Task: estimate the HSE06 hybrid DFT result for a C-site vacancy adjacent to a Si-site vacancy in 4H-SiC (4H polytype, charge +1, spin 3/2, on the hexagonal site of C and the hexagonal site of Si, about C3v symmetry, nucleus: C with 3 Si at 1.84 to 1.85 Å, with the most spin, mean of 3 alike) (remark: a state with opposed spins is lower; not HSE06's ground state).
Answer: ¹³C hyperfine tensor eigenvalue with the smallest absolute value 13.5 MHz, A(¹³C) principal value (second largest in magnitude) 13.8 MHz, ¹³C hyperfine principal value Azz (largest in magnitude) 77.5 MHz and core spin-polarisation contribution to the ¹³C Fermi contact term -24.4 MHz